formula	space group	theory	ΔEf [eV atom⁻¹]
GeMnTa	#189	r2SCAN	-0.34
ordered Ba₀.₅Sr₀.₅I₂	#29	HSEsol	-1.95